Tc2P3, thin (100)-oriented layer, roughly 10 angstroms thick
functional: r2SCAN meta-GGA
work function φ: 5.17 eV

silver sulphide (Ag2S) [P2_12_12_1, No. 19], (001) surface, 3.5-Å-thick slab
functional: r2SCAN meta-GGA
average nearest-neighbour interatomic distance: 2.447 Å
slab thickness between the outermost nuclei: 2.254 Å
min. internuclear distance: 2.425 Å

Ti2MoAl5 [P4/mmm, No. 123], Hf replacing Ti (site 2 of 2), 1 out of 8
functional: GAM
energy of substitution: 0.35 eV

Fe2Ni5(100) [C2/c, No. 15], 10.9-Å-thick slab
functional: DFT-LDA
D(E) averaged from about 0.2 eV below to about 0.2 eV above EF: 1.136 states/eV per atom
spin polarization around the Fermi energy: -61.82 %
maximum local spin moment: 2.743 Bohr magnetons

LiTlSe2(110) [I-42d, No. 122], 4.2-Å-thick slab
functional: vdW-DF3-opt1
valence band maximum below the vacuum level: 6.00 eV

2H-NbS2 [P63/mmc], Gd substituting for Nb, 1 in 8
functional: MS-B86bl
D(E) averaged from about 0.4 eV below to about 0.4 eV above EF: 0.454 states/eV per atom
spin polarization around the Fermi energy: 11.36 %
maximum local spin moment: 6.835 Bohr magnetons

NbMo4, (010) film, about 9 Å thick ({110} on the underlying cubic axes)
functional: r2SCAN meta-GGA
D(E) averaged from about 0.2 eV below to about 0.2 eV above EF: 0.842 states/eV per atom

PbCdSn2Te4 [Imma, No. 74]
functional: GGA-PBEsol
a-axis length: 8.813 Å
lattice parameter b: 8.883 Å
c: 12.52 Å
ρ_calc: 7.231 g cm⁻³
average nearest-neighbour interatomic distance: 3.102 Å
mean nearest-neighbour (NN) distance of tellurium for a coordination number of 6: 3.130 Å

FeB-type zirconium monogermanide(001), 8.1-Å-thick slab
functional: PET-MAD-S 1.6 (machine-learned potential)
surface formation energy: 1.38 J/m^2

quicklime (CaO), Pt replacing Ca, 1 out of 16
functional: r2SCAN meta-GGA
a-axis length: 4.777 Å
⟨dNN⟩ (dopant site, 6-fold coordination): 2.411 Å
relative change in volume per atom: -1.138 %

zircon scandium vanadate, Se replacing O, 1 out of 24
functional: OFR2
remark: doubtful: it includes the strain energy of another functional's geometry
energy of substitution: 4.74 eV

Pb4Sn2S3Te3 [P3m1], Li substituting for Sn (next to 3 S and 3 Te), 1 in 6
functional: GGA-PBEsol
remark: doubtful
net magnetic moment of the simulation cell (spin only): 0.481 Bohr magnetons
maximum local spin moment: 0.043 Bohr magnetons

Mo3S3Se2Te [P3m1], P substituting for Te, 1 in 4
functional: PET-OMat-S+D3(BJ) (machine-learned potential)
energy of substitution: -0.21 eV

thortveitite-type indium disilicate, Mn replacing In, 1 out of 6
functional: HSE06 hybrid DFT
energy of substitution: -0.04 eV

Ag9ZnIn2 [P4/mmm, No. 123]
functional: r2SCAN meta-GGA
a-axis length: 4.153 Å
c: 12.33 Å

PbGe2Br6 [C2/m], sheet, 3 layers
functional: HISS
computed minimum direct band gap: 3.506 eV

Sr4NiPd3Se8 [C2/m, No. 12]
functional: r2SCAN meta-GGA
formation energy per atom: -1.27 eV/atom

Sn2GeSiO8 [Imm2], (010) surface, 9.7 Å film
functional: MS-PBEl
remark: doubtful: it includes the strain energy of another functional's geometry
surface formation energy: 0.85 J/m^2

ordered AlP0.25As0.375Sb0.375 [Cm, No. 8], Te replacing Sb (site 1 of 3), 1 out of 12
functional: GGA-PBEsol
remark: doubtful
energy of substitution: 0.05 eV

Mg2Pd3AuZn10 [Cm, No. 8]
functional: HSE12s+SOC
D(E) averaged from about 0.4 eV below to about 0.4 eV above EF: 0.249 states/eV per atom

mercury(II) iodide (HgI2), neutral I vacancy (site 1 of 3) in a sheet, simulation box of 24 atoms
functional: SG4
remark: doubtful
work function φ: 4.25 eV

Y2RuCo [P4/mmm, No. 123], Mn replacing Co, 1 out of 8
functional: r2SCAN meta-GGA
spin polarization around the Fermi energy: -28.88 %
maximum local spin moment: 3.991 Bohr magnetons

Ta4NbMoC3 [P3m1]
functional: r2SCAN meta-GGA
D(E) averaged from about 0.4 eV below to about 0.4 eV above EF: 0.321 states/eV per atom

BaCaZn2Ga2 [P-3m1], Tl substituting for Ga, 1 in 8
functional: r2SCAN meta-GGA
a-axis length: 4.610 Å
c: 8.033 Å
⟨dNN⟩ (dopant site, 3-fold coordination): 2.780 Å
relative change in volume per atom: 1.725 %